Computed values

optB88-vdW on rev-vdW-DF2 geometries predicts that an ordered monolayer of the alkyne C20H38 (R-C≡CH → RCC* + ½ H2, R = octadecyl) on bare W(110) (4.04 molecules per nm², 2 per cell) (remark: not checked against measurements; noisy by about 0.05 eV) has a Φ<sub>bare</sub> of 5.06 eV.